Relaxed structures from a DFT study of interstitial Co in GaAlSb2 (P-4m2)

They can include metastable forms and reference structures, such as a clean host or a free molecule. Learned potentials proposed many of the starting structures, and made any amorphous part.

A periodic cell (12 Al, 1 Co, 12 Ga and 24 Sb atoms, charge +2, net moment 3 μB), relaxed in HSE06:
49
Lattice="-4.3383 -8.6766 -6.1288 4.3383 -8.6766 6.1288 -8.6766 4.3383 6.1288" pbc="T T T"
Co -4.414 -8.683 -3.153
Al -6.499 -6.501 -3.066
Sb -2.198 -13.022 -1.539
Sb -6.541 -8.673 -1.455
Sb -2.16 -8.68 -1.489
Sb -6.496 -4.347 -1.512
Sb -2.21 -4.342 -1.548
Ga -4.335 -13.021 0.019
Ga -8.668 -4.332 -0.009
Ga -4.34 -4.329 0.017
Ga -4.332 -8.679 0.062
Sb -0.005 -15.132 1.476
Sb -4.329 -10.866 1.549
Sb -8.67 -6.481 1.543
Sb -4.331 -6.491 1.541
Sb -8.674 -2.176 1.527
Sb -4.316 -2.158 1.537
Sb 0.008 -2.229 1.478
Sb -0.003 -10.854 1.553
Sb -0.006 -6.518 1.551
Al -10.845 -2.179 3.046
Al -6.499 -2.176 3.049
Al -6.504 -10.847 3.063
Al -2.171 -10.847 3.084
Al -10.847 -6.518 3.051
Al -6.498 -6.508 3.065
Al -2.174 -6.508 3.083
Al -2.156 -2.166 3.078
Sb -6.494 -13.012 4.607
Sb -6.475 -8.682 4.592
Sb -2.165 -8.678 4.616
Sb 2.151 -8.683 4.599
Sb -6.486 -4.336 4.59
Sb -2.15 -4.335 4.613
Sb -6.509 0.008 4.571
Ga -8.671 -8.575 6.025
Ga -8.697 -0.113 6.03
Ga -4.327 -8.676 6.14
Ga -0.004 -8.676 6.132
Ga -4.325 -4.342 6.117
Ga -8.606 -4.349 6.151
Ga -4.433 0.009 6.192
Sb -4.324 -6.504 7.649
Sb 0.011 -6.516 7.665
Sb -4.327 -2.186 7.658
Al -6.484 -6.505 9.177
Al -2.165 -6.488 9.18
Al -6.491 -2.176 9.184
Ga -4.341 -4.345 12.203

A periodic cell (12 Al, 1 Co, 12 Ga and 24 Sb atoms, charge +3, net moment 2 μB), relaxed in HSE06 with forces of up to 0.20 eV/Å left:
49
Lattice="-4.3383 -8.6766 -6.1288 4.3383 -8.6766 6.1288 -8.6766 4.3383 6.1288" pbc="T T T"
Co -3.896 -8.708 -3.191
Al -2.216 -10.81 -3.066
Al -6.585 -6.476 -3.069
Al -2.224 -6.55 -3.046
Sb -2.206 -12.993 -1.501
Sb -6.505 -8.666 -1.528
Sb -2.21 -4.363 -1.485
Sb -6.532 -4.332 -1.507
Sb -2.104 -8.682 -1.32
Ga -8.688 -4.333 0.004
Ga -4.378 -4.34 0.014
Ga -4.374 -8.677 0.066
Sb -0.081 -15.154 1.516
Sb -4.395 -2.158 1.534
Sb -0.082 -2.216 1.497
Sb -4.375 -10.867 1.557
Sb -0.024 -10.863 1.616
Sb -8.718 -6.488 1.554
Sb -4.388 -6.494 1.564
Sb -0.022 -6.511 1.612
Sb -8.739 -2.188 1.562
Al -6.54 -10.852 3.071
Al 2.172 -10.862 3.088
Al -2.222 -10.832 3.088
Al -6.555 -6.516 3.078
Al -2.225 -6.515 3.088
Al -6.557 -2.172 3.058
Al -2.243 -2.18 3.06
Sb -6.516 -13.016 4.625
Sb -6.5 -8.69 4.617
Sb -2.21 -8.677 4.636
Sb 2.121 -8.672 4.613
Sb -6.472 -4.337 4.601
Sb -2.185 -4.336 4.613
Sb -6.49 0.008 4.591
Ga -0.037 -8.671 6.125
Ga -8.672 -8.567 6.061
Ga -4.331 -4.344 6.138
Ga -0.03 -4.334 6.128
Ga -8.658 -0.133 6.054
Ga -4.364 -8.682 6.161
Ga -8.504 -4.35 6.228
Ga -4.359 0.005 6.15
Sb -4.369 -6.508 7.677
Sb -0.051 -6.506 7.659
Sb -4.349 -2.174 7.665
Al -2.207 -6.492 9.185
Al -6.495 -2.151 9.2
Ga -4.368 -4.338 12.187

A periodic cell (12 Al, 1 Co, 12 Ga and 24 Sb atoms, charge -1, net moment 2 μB), relaxed in HSE06:
49
Lattice="-4.3383 -8.6766 -6.1288 4.3383 -8.6766 6.1288 -8.6766 4.3383 6.1288" pbc="T T T"
Al -6.52 -6.514 -3.086
Al -2.184 -6.507 -3.076
Al -2.155 -10.831 -3.019
Sb -6.501 -4.345 -1.552
Sb -2.181 -4.348 -1.557
Sb -2.155 -13.017 -1.528
Sb -6.495 -8.669 -1.528
Sb -2.135 -8.647 -1.523
Ga -0.005 -13.028 0.024
Ga -8.645 -8.683 0.02
Ga -4.315 -8.674 -0.013
Ga -8.642 -4.321 0.005
Ga -4.335 -4.342 -0.022
Ga -0.03 -0.053 -0.023
Sb -0.002 -15.217 1.503
Sb -4.326 -10.841 1.509
Sb 0.02 -10.847 1.517
Sb -8.689 -6.504 1.522
Sb -4.34 -6.501 1.513
Sb 0.009 -6.473 1.496
Sb -4.358 -2.177 1.503
Sb -8.695 -2.149 1.503
Sb -0.021 -2.161 1.649
Al -6.508 -10.82 3.039
Al -2.161 -6.501 3.048
Al -6.535 -2.195 3.034
Al -2.155 -10.842 3.053
Al -6.511 -6.506 3.059
Al 2.155 -6.498 3.062
Al -2.227 -2.169 3.089
Sb -6.453 -12.953 4.592
Sb -6.535 -8.671 4.579
Sb -2.177 -8.669 4.583
Sb 2.135 -8.67 4.583
Sb -6.506 -4.343 4.581
Sb -2.178 -4.344 4.595
Sb -6.427 -0.045 4.564
Co -7.702 2.156 5.308
Ga -4.356 -8.659 6.096
Ga -0.019 -8.657 6.137
Ga -4.344 -4.345 6.116
Ga 0.006 -4.343 6.127
Ga -8.68 0.051 6.099
Ga -8.652 -4.323 6.152
Sb -4.345 -6.502 7.63
Sb -0.048 -6.5 7.671
Sb -4.345 -2.178 7.653
Al -6.485 -6.503 9.204
Al -2.222 -6.493 9.232

A periodic cell (12 Al, 1 Co, 12 Ga and 24 Sb atoms, charge +1, net moment 2 μB), relaxed in DD-RSH-CAM with forces of up to 0.17 eV/Å left:
49
Lattice="-4.3383 -8.6766 -6.1288 4.3383 -8.6766 6.1288 -8.6766 4.3383 6.1288" pbc="T T T"
Al -6.526 -6.5 -3.105
Sb -2.168 -13.009 -1.586
Sb -6.506 -8.663 -1.579
Sb -2.17 -8.666 -1.584
Sb -6.509 -4.334 -1.586
Sb -2.177 -4.329 -1.582
Ga -4.338 -8.649 -0.052
Ga -8.676 -8.644 -0.045
Ga -8.666 -4.311 -0.041
Ga -4.345 -4.33 -0.043
Sb 0.003 -15.18 1.501
Sb -4.294 -10.837 1.45
Sb 0.01 -10.808 1.496
Sb -8.674 -6.487 1.476
Sb -4.345 -6.495 1.487
Sb -0.033 -6.5 1.468
Sb -8.661 -2.164 1.496
Sb -4.328 -2.161 1.478
Sb 0.004 -2.191 1.507
Al -6.452 -10.843 2.97
Al -2.16 -10.842 3.027
Al -10.824 -6.487 3.016
Al -6.515 -6.492 3.011
Al -2.183 -6.492 3.026
Al -10.822 -2.158 3.024
Al -6.485 -2.163 3.022
Al -2.176 -2.149 3.026
Sb -6.505 -13.006 4.54
Co -8.621 -10.872 4.454
Sb -6.505 -8.68 4.537
Sb -2.161 -8.667 4.535
Sb 2.162 -8.659 4.545
Sb -6.494 -4.331 4.547
Sb -2.168 -4.323 4.542
Sb -6.506 0.002 4.55
Ga -4.323 -8.7 6.083
Ga -0.015 -8.656 6.103
Ga -8.675 -8.638 6.118
Ga -4.331 -4.359 6.086
Ga -8.671 -4.324 6.066
Ga -0.011 -4.348 6.085
Ga -8.68 0.005 6.069
Ga -8.679 4.307 6.121
Sb -4.336 -6.524 7.6
Sb -0.011 -6.495 7.624
Sb -4.338 -2.163 7.605
Al -6.486 -6.505 9.144
Al -2.186 -6.515 9.145
Al -6.55 -2.156 9.113

A periodic cell (12 Al, 1 Co, 12 Ga and 24 Sb atoms, net moment 1 μB), relaxed in DD-RSH-CAM with forces of up to 0.14 eV/Å left:
49
Lattice="-4.3383 -8.6766 -6.1288 4.3383 -8.6766 6.1288 -8.6766 4.3383 6.1288" pbc="T T T"
Al -6.51 -6.489 -3.056
Al -2.187 -6.52 -3.078
Al -2.169 -10.83 -3.033
Sb -6.463 -4.311 -1.567
Sb -2.204 -13.006 -1.537
Sb -2.164 -8.663 -1.533
Sb -6.48 -8.642 -1.514
Sb -2.193 -4.354 -1.544
Ga -0.055 -17.291 0.025
Ga -4.355 -13.003 0.037
Ga -0.038 -12.973 0.005
Ga -4.305 -8.667 0.041
Ga 0.003 -8.654 0.025
Ga -0.03 -4.362 -0.007
Ga -8.568 -4.316 0.003
Ga -4.337 -4.323 0.028
Co -10.849 -5.281 0.824
Sb -0.027 -15.128 1.536
Sb 0.005 -10.824 1.534
Sb -0.003 -6.486 1.545
Sb -4.343 -2.151 1.544
Sb -4.341 -10.835 1.563
Sb -8.59 -6.549 1.577
Sb -4.334 -6.486 1.555
Sb -8.678 -2.164 1.553
Sb -0.106 -2.232 1.561
Al 2.169 -10.857 3.074
Al -2.156 -10.805 3.067
Al -6.505 -10.748 3.06
Al -2.161 -6.475 3.081
Al 2.169 -6.489 3.067
Al -6.445 -6.442 3.15
Al -6.505 -2.134 3.082
Al -2.222 -2.148 3.144
Sb -6.486 -12.97 4.497
Sb -2.154 -8.651 4.598
Sb 2.171 -8.671 4.563
Sb -6.517 -8.629 4.628
Sb -6.497 -4.277 4.632
Sb -2.184 -4.326 4.632
Sb -6.517 0.039 4.604
Ga -4.32 -8.68 6.141
Ga 0.027 -8.661 6.137
Ga -4.325 -0.015 6.123
Ga -4.334 -4.342 6.176
Sb -4.349 -6.522 7.673
Sb 0.003 -6.5 7.675
Sb -4.336 -2.165 7.676
Al -2.165 -6.501 9.171

A periodic cell (12 Al, 1 Co, 12 Ga and 24 Sb atoms, charge -1), relaxed in DD-RSH-CAM:
49
Lattice="-4.3383 -8.6766 -6.1288 4.3383 -8.6766 6.1288 -8.6766 4.3383 6.1288" pbc="T T T"
Al -6.514 -6.528 -3.083
Al -2.156 -10.8 -3.031
Sb -6.517 -4.341 -1.572
Sb -2.152 -12.984 -1.548
Sb -6.478 -8.682 -1.546
Sb -2.131 -8.637 -1.525
Sb -2.166 -4.336 -1.544
Ga -8.613 -8.685 0.034
Ga -4.302 -8.68 -0.014
Ga 0.014 -8.684 0.026
Ga -4.344 -4.368 -0.024
Ga 0.011 -4.427 0.046
Ga -8.693 -4.314 -0.048
Ga -0.044 0.016 0.036
Sb 0.017 -15.176 1.537
Sb -4.321 -10.84 1.501
Sb 0.019 -10.848 1.536
Sb -8.726 -6.476 1.492
Sb -4.374 -6.522 1.525
Sb -8.702 -2.178 1.497
Sb -4.366 -2.198 1.505
Sb -0.02 -6.574 1.582
Sb -0.023 -2.134 1.644
Al -6.501 -10.76 2.998
Al -6.555 -6.497 3.043
Al -6.544 -2.196 3.019
Al -2.163 -10.834 3.053
Al -2.213 -6.528 3.068
Al 2.162 -6.502 3.085
Al -10.831 -2.155 3.067
Al -2.235 -2.169 3.072
Sb -6.499 -12.913 4.531
Sb -6.392 -0.04 4.532
Sb -2.169 -8.676 4.591
Sb 2.16 -8.663 4.602
Sb -6.496 -8.65 4.571
Sb -6.533 -4.333 4.574
Sb -2.201 -4.346 4.566
Co -7.662 2.139 5.339
Ga -8.656 -8.668 6.136
Ga -4.323 -8.657 6.136
Ga 0 -8.678 6.146
Ga -4.365 -4.356 6.113
Ga -0.005 -4.332 6.094
Sb -0.012 -6.498 7.645
Sb -4.345 -6.479 7.664
Sb -4.364 -2.202 7.655
Al -6.483 -6.492 9.219
Al -2.169 -6.494 9.18

A periodic cell (12 Al, 1 Co, 12 Ga and 24 Sb atoms, charge +3, net moment 2 μB), relaxed in DD-RSH-CAM with forces of up to 0.11 eV/Å left:
49
Lattice="-4.3383 -8.6766 -6.1288 4.3383 -8.6766 6.1288 -8.6766 4.3383 6.1288" pbc="T T T"
Co -4.382 -8.672 -3.137
Al -6.519 -6.487 -3.049
Sb -2.214 -13.029 -1.551
Sb -2.219 -4.331 -1.552
Sb -2.115 -8.686 -1.478
Sb -6.488 -4.328 -1.518
Sb -6.575 -8.672 -1.447
Ga -8.662 -4.334 -0.02
Ga -4.343 -4.328 0.021
Ga -4.344 -8.685 0.068
Sb 0 -15.09 1.46
Sb -8.665 -6.478 1.545
Sb -4.332 -6.494 1.549
Sb -0.007 -2.263 1.461
Sb -8.665 -2.183 1.528
Sb -4.329 -2.149 1.538
Sb -4.331 -10.87 1.561
Sb -0.003 -10.844 1.574
Sb -0.009 -6.522 1.57
Al -10.833 -6.528 3.05
Al -10.823 -2.163 3.049
Al -6.502 -2.176 3.048
Al -6.505 -10.847 3.062
Al -2.173 -10.835 3.082
Al -6.5 -6.525 3.064
Al -2.179 -6.517 3.079
Al -2.188 -2.183 3.083
Sb -6.484 -13.01 4.598
Sb -6.472 -8.688 4.595
Sb -2.171 -8.675 4.617
Sb 2.151 -8.677 4.594
Sb -6.479 -4.344 4.57
Sb -2.152 -4.349 4.611
Sb -6.509 0.011 4.552
Ga -8.683 -8.527 6.004
Ga -8.695 -0.153 6.011
Ga -4.327 -8.679 6.141
Ga -0.004 -8.669 6.119
Ga -4.329 -4.351 6.109
Ga -0.002 -4.346 6.144
Ga -8.555 -4.346 6.182
Ga -4.478 -0.002 6.22
Sb -4.321 -6.506 7.656
Sb 0.012 -6.517 7.671
Sb -4.323 -2.201 7.667
Al -6.476 -6.497 9.176
Al -2.163 -6.481 9.174
Al -6.488 -2.181 9.175
Ga -4.336 -4.339 12.192

A periodic cell (12 Al, 1 Co, 12 Ga and 24 Sb atoms, charge -3), relaxed in DD-RSH-CAM with forces of up to 0.13 eV/Å left:
49
Lattice="-4.3383 -8.6766 -6.1288 4.3383 -8.6766 6.1288 -8.6766 4.3383 6.1288" pbc="T T T"
Al -6.554 -6.382 -2.96
Sb -2.252 -4.634 -1.755
Sb -2.171 -12.922 -1.579
Sb -6.459 -8.639 -1.543
Sb -2.183 -8.619 -1.377
Sb -6.621 -4.276 -1.357
Ga -0.176 -4.392 -0.12
Ga -4.259 -4.273 -0.06
Ga -4.306 -12.976 0.022
Ga -0.049 -12.899 0.031
Ga -4.349 -8.608 0.109
Ga 0.008 -8.625 0.106
Ga -12.863 -4.166 0.188
Ga -8.803 -4.092 0.247
Co -10.811 -5.249 0.868
Sb -8.663 -6.634 1.47
Sb 0.009 -2.299 1.452
Sb -4.354 -10.809 1.59
Sb 0.028 -10.786 1.614
Sb -4.377 -6.406 1.589
Sb 0.029 -6.442 1.566
Sb -4.307 -2.143 1.553
Sb -0.039 -14.945 1.681
Sb -8.688 -1.814 1.703
Al -10.835 -3.389 2.21
Al -10.836 -6.326 3.047
Al -2.087 -2.117 3.037
Al -2.174 -10.852 3.133
Al -6.53 -10.847 3.113
Al -6.582 -6.456 3.088
Al -2.16 -6.454 3.075
Al 2.188 -6.499 3.136
Al -6.481 -2.063 3.104
Al 2.181 -10.932 3.212
Sb -6.469 -13.064 4.472
Sb -6.539 -8.642 4.61
Sb -2.118 -8.629 4.604
Sb -6.54 -4.274 4.61
Sb -2.156 -4.276 4.609
Sb 2.317 -8.687 4.652
Sb -6.516 0.06 4.658
Ga 0.1 -8.663 6.118
Ga -4.332 -8.574 6.091
Ga -4.34 -4.326 6.146
Ga -4.297 -0.076 6.115
Sb -4.396 -6.481 7.657
Sb 0.016 -6.499 7.662
Sb -4.341 -2.192 7.672
Al -2.189 -6.528 9.127

A periodic cell (12 Al, 1 Co, 12 Ga and 24 Sb atoms, charge -3, net moment 2 μB), relaxed in DD-RSH-CAM with forces of up to 0.14 eV/Å left:
49
Lattice="-4.3383 -8.6766 -6.1288 4.3383 -8.6766 6.1288 -8.6766 4.3383 6.1288" pbc="T T T"
Al -6.469 -6.439 -3.048
Sb -2.183 -13.036 -1.556
Sb -2.271 -4.578 -1.632
Sb -6.492 -8.634 -1.521
Sb -6.583 -4.333 -1.481
Sb -2.202 -8.691 -1.43
Ga -0.141 -4.281 -0.077
Ga -4.334 -13.018 0.019
Ga -0.023 -13.03 0.031
Ga -8.648 -8.681 0.047
Ga 0.008 -8.649 0.036
Ga -4.334 -4.253 -0.025
Ga -4.362 -8.636 0.097
Ga -8.489 -3.829 0.607
Co -10.706 -5.253 0.795
Sb -0.013 -15.222 1.522
Sb 0.034 -10.84 1.526
Sb -0.009 -6.434 1.512
Sb -0.05 -2.147 1.51
Sb -4.338 -10.841 1.566
Sb -8.565 -6.604 1.586
Sb -4.38 -6.432 1.578
Sb -4.412 -2.121 1.575
Sb -8.926 -1.243 2.245
Al -10.675 -3.251 2.29
Al -2.167 -6.489 3.046
Al 2.183 -11.022 3.105
Al -2.121 -10.918 3.065
Al -6.518 -10.817 3.072
Al -10.805 -6.457 3.096
Al 2.149 -6.532 3.058
Al -2.196 -2.104 3.074
Al -6.575 -2.02 3.097
Al -6.494 -6.493 3.173
Sb -6.342 -13.002 4.505
Sb 2.138 -8.758 4.492
Sb -2.131 -8.69 4.528
Sb -6.509 -8.68 4.637
Sb -2.161 -4.309 4.572
Sb -6.526 -4.247 4.575
Sb -6.501 0.104 4.698
Ga -4.281 -8.679 6.099
Ga 0.023 -8.667 6.118
Ga -4.34 -4.303 6.121
Sb -4.373 -6.479 7.618
Sb 0.009 -6.517 7.677
Sb -4.337 -2.172 7.658
Al -2.208 -6.49 9.157
Ga -4.343 -4.276 12.109

A periodic cell (12 Al, 1 Co, 12 Ga and 24 Sb atoms, charge -2, net moment 1 μB), relaxed in DD-RSH-CAM with forces of up to 0.11 eV/Å left:
49
Lattice="-4.3383 -8.6766 -6.1288 4.3383 -8.6766 6.1288 -8.6766 4.3383 6.1288" pbc="T T T"
Al -2.176 -10.744 -3.042
Al -6.536 -6.422 -3.001
Sb -2.225 -4.644 -1.742
Sb -2.177 -12.982 -1.562
Sb -6.48 -8.622 -1.516
Sb -6.511 -4.282 -1.461
Sb -2.169 -8.656 -1.418
Ga -0.181 -4.321 -0.092
Ga -4.318 -12.976 0.028
Ga -0.04 -12.946 0.018
Ga -8.647 -8.665 0.024
Ga -4.225 -4.263 -0.044
Ga -0.04 -17.242 0.082
Ga -4.334 -8.615 0.08
Ga 0.011 -8.627 0.085
Ga -8.653 -4.153 0.137
Co -10.844 -5.343 0.763
Sb 0.013 -6.42 1.538
Sb -0.053 -15.047 1.609
Sb -4.334 -10.799 1.574
Sb 0.029 -10.811 1.572
Sb -8.568 -6.556 1.586
Sb -4.338 -6.411 1.567
Sb -0.105 -2.262 1.559
Sb -4.339 -2.126 1.564
Sb -8.654 -1.942 1.679
Al -10.841 -3.34 2.245
Al -2.15 -10.828 3.097
Al -6.506 -10.74 3.067
Al -2.148 -6.456 3.072
Al 2.161 -6.504 3.1
Al -6.472 -2.05 3.143
Al -2.196 -2.127 3.13
Al 2.152 -10.975 3.189
Al -6.454 -6.434 3.162
Sb -6.496 -12.95 4.452
Sb 2.192 -8.709 4.564
Sb -6.504 -8.623 4.649
Sb -2.133 -8.633 4.596
Sb -2.176 -4.305 4.635
Sb -6.498 -4.249 4.652
Sb -6.523 0.116 4.682
Ga -4.302 -8.605 6.136
Ga 0.056 -8.645 6.137
Ga -4.324 -4.322 6.208
Sb -4.396 -6.49 7.706
Sb 0.006 -6.485 7.678
Sb -4.343 -2.138 7.691
Al -2.183 -6.477 9.16

A periodic cell (12 Al, 1 Co, 12 Ga and 24 Sb atoms, charge +2, net moment 3 μB), relaxed in DD-RSH-CAM with forces of up to 0.23 eV/Å left:
49
Lattice="-4.3383 -8.6766 -6.1288 4.3383 -8.6766 6.1288 -8.6766 4.3383 6.1288" pbc="T T T"
Co -4.408 -8.68 -3.135
Al -6.515 -6.473 -3.06
Sb -2.219 -4.327 -1.559
Sb -2.211 -13.036 -1.549
Sb -6.576 -8.668 -1.45
Sb -2.124 -8.687 -1.489
Sb -6.491 -4.332 -1.52
Ga -4.341 -13.026 0.03
Ga -8.666 -4.328 -0.01
Ga -4.342 -4.326 0.029
Ga -4.326 -8.685 0.084
Sb -0.002 -15.099 1.462
Sb -8.662 -6.469 1.542
Sb -4.335 -6.491 1.543
Sb 0.002 -2.261 1.465
Sb -8.667 -2.176 1.52
Sb -4.325 -2.151 1.533
Sb -4.33 -10.873 1.556
Sb -0.006 -10.856 1.562
Sb -0.016 -6.523 1.558
Al -6.504 -10.846 3.069
Al -2.173 -10.84 3.091
Al -10.834 -6.54 3.054
Al -6.499 -6.515 3.074
Al -2.182 -6.516 3.09
Al -10.826 -2.16 3.053
Al -6.503 -2.175 3.053
Al -2.179 -2.192 3.088
Sb -6.504 0.014 4.543
Sb -6.483 -13.008 4.589
Sb -6.461 -8.686 4.579
Sb -2.169 -8.678 4.608
Sb 2.147 -8.68 4.59
Sb -6.474 -4.337 4.565
Sb -2.153 -4.349 4.61
Ga -8.669 -8.542 5.999
Ga -8.692 -0.149 6.01
Ga -4.325 -8.674 6.147
Ga -0.01 -8.672 6.131
Ga -4.33 -4.346 6.123
Ga -8.558 -4.353 6.179
Ga -4.478 0.007 6.23
Sb -4.321 -6.504 7.647
Sb 0.005 -6.519 7.666
Sb -4.321 -2.195 7.662
Al -6.477 -6.495 9.174
Al -2.169 -6.48 9.18
Al -6.49 -2.183 9.178
Ga -4.335 -4.345 12.195

A periodic cell (12 Al, 1 Co, 12 Ga and 24 Sb atoms, charge +3, net moment 2 μB), relaxed in DD-RSH-CAM:
49
Lattice="-4.3383 -8.6766 -6.1288 4.3383 -8.6766 6.1288 -8.6766 4.3383 6.1288" pbc="T T T"
Al -6.548 -6.468 -3.053
Co -4.355 -8.679 -3.045
Sb -2.212 -13.035 -1.513
Sb -6.602 -8.677 -1.455
Sb -2.101 -8.684 -1.469
Sb -6.532 -4.327 -1.5
Sb -2.233 -4.329 -1.518
Ga -8.705 -4.326 0.003
Ga -4.378 -4.327 0.028
Ga -4.342 -8.684 0.055
Sb -0.031 -15.098 1.503
Sb -4.345 -6.497 1.546
Sb -0.012 -2.254 1.499
Sb -8.686 -2.17 1.544
Sb -4.353 -10.863 1.559
Sb -0.017 -10.861 1.594
Sb -8.674 -6.479 1.556
Sb -0.011 -6.512 1.582
Sb -4.354 -2.156 1.55
Al -6.521 -10.847 3.069
Al -2.2 -10.84 3.088
Al 2.179 -10.839 3.076
Al -10.833 -6.558 3.065
Al -6.504 -6.524 3.067
Al -2.193 -6.514 3.078
Al 2.178 -6.519 3.077
Al -6.522 -2.174 3.063
Al -2.202 -2.201 3.078
Al -10.838 -2.131 3.062
Sb -6.521 -13.005 4.615
Sb -6.484 -8.685 4.598
Sb -2.19 -8.674 4.617
Sb 2.128 -8.68 4.621
Sb -2.166 -4.352 4.62
Sb -6.488 -4.347 4.582
Sb -6.527 0.01 4.571
Ga -8.677 -8.553 6.031
Ga -8.706 -0.129 6.036
Ga -4.341 -8.671 6.147
Ga -0.033 -8.67 6.138
Ga 4.315 -8.671 6.095
Ga -4.339 -4.352 6.118
Ga -8.545 -4.353 6.218
Ga -0.021 -4.35 6.16
Ga -4.488 -0.002 6.233
Sb -4.354 -6.503 7.675
Sb -0.028 -6.518 7.691
Sb -4.343 -2.204 7.683
Al -2.2 -6.48 9.194

A periodic cell (12 Al, 1 Co, 12 Ga and 24 Sb atoms, charge -1, net moment 2 μB), relaxed in DD-RSH-CAM with forces of up to 0.15 eV/Å left:
49
Lattice="-4.3383 -8.6766 -6.1288 4.3383 -8.6766 6.1288 -8.6766 4.3383 6.1288" pbc="T T T"
Al -6.534 -6.514 -3.065
Al -2.162 -10.828 -3.025
Sb -2.136 -8.642 -1.551
Sb -6.505 -4.337 -1.555
Sb -2.149 -13.011 -1.548
Sb -6.51 -8.674 -1.532
Sb -2.145 -4.352 -1.542
Ga -0.016 -17.305 0.027
Ga 0.008 -13.011 0.016
Ga -8.657 -8.687 0.025
Ga -4.308 -8.666 -0.034
Ga -4.317 -4.354 -0.024
Ga 0.021 -4.419 0.045
Ga -8.675 -4.317 -0.03
Sb -4.307 -10.818 1.488
Sb 0.027 -10.847 1.538
Sb -8.719 -6.49 1.507
Sb -4.362 -6.51 1.521
Sb -8.694 -2.165 1.498
Sb -4.354 -2.183 1.489
Sb -0.008 -15.16 1.561
Sb -0.014 -6.565 1.577
Sb -0.047 -2.15 1.671
Al -6.475 -10.75 2.987
Al -6.538 -6.504 3.047
Al -6.521 -2.235 3
Al -2.157 -10.839 3.053
Al -2.201 -6.514 3.067
Al 2.171 -6.511 3.079
Al -10.833 -2.154 3.055
Al -2.253 -2.17 3.098
Sb -6.471 -12.894 4.514
Sb -6.421 -0.08 4.515
Sb -6.514 -8.652 4.577
Sb -2.181 -8.677 4.585
Sb 2.164 -8.669 4.598
Sb -6.511 -4.351 4.577
Sb -2.19 -4.345 4.584
Co -7.743 2.155 5.312
Ga -4.34 -8.662 6.119
Ga -0.006 -8.658 6.13
Ga -4.344 -4.352 6.129
Ga -8.664 -4.346 6.138
Ga 0.009 -4.332 6.108
Sb -4.348 -6.502 7.657
Sb -0.027 -6.496 7.662
Sb -4.348 -2.182 7.663
Al -6.477 -6.508 9.22
Al -2.192 -6.494 9.192

A periodic cell (12 Al, 12 Ga and 24 Sb atoms), relaxed in DD-RSH-CAM with forces of up to 0.42 eV/Å left:
48
Lattice="-4.3383 -8.6766 -6.1288 4.3383 -8.6766 6.1288 -8.6766 4.3383 6.1288" pbc="T T T"
Al -2.188 -10.85 -3.056
Al -2.223 -6.563 -3.061
Al -6.53 -6.492 -3.044
Sb -2.183 -13.012 -1.525
Sb -6.522 -8.662 -1.521
Sb -2.189 -8.701 -1.513
Sb -2.195 -4.356 -1.537
Sb -6.515 -4.314 -1.518
Ga -4.352 -12.999 0.014
Ga -0.014 -13.004 0.01
Ga -4.357 -8.666 0.021
Ga -0.014 -8.669 0.013
Ga -8.686 -8.634 0.027
Ga -8.685 -4.285 0.035
Ga -4.345 -4.322 0.023
Ga -0.024 -4.34 0.007
Ga -0.022 -0.003 0.009
Sb -0.038 -15.184 1.529
Sb -4.351 -10.835 1.549
Sb -0.013 -10.84 1.542
Sb -4.347 -6.494 1.546
Sb -0.013 -6.502 1.545
Sb -4.346 -2.152 1.548
Sb -0.018 -2.168 1.539
Sb -8.678 -6.463 1.56
Sb -8.659 -2.106 1.553
Al -6.519 -10.829 3.083
Al -2.181 -10.827 3.076
Al 2.154 -10.848 3.078
Al -6.508 -6.486 3.086
Al -2.179 -6.489 3.079
Al 2.156 -6.503 3.079
Al -6.501 -2.15 3.094
Al -2.179 -2.156 3.081
Sb -6.515 -12.992 4.618
Sb -6.523 -8.66 4.602
Sb -2.177 -8.659 4.599
Sb 2.155 -8.675 4.602
Sb -6.518 -4.321 4.61
Sb -2.183 -4.322 4.605
Sb -6.517 0.03 4.62
Ga -0.013 -8.662 6.145
Ga -4.347 -8.627 6.129
Ga -4.349 -4.3 6.149
Sb -4.35 -6.471 7.675
Sb -0.016 -6.491 7.673
Sb -4.35 -2.132 7.679
Al -2.184 -6.485 9.211
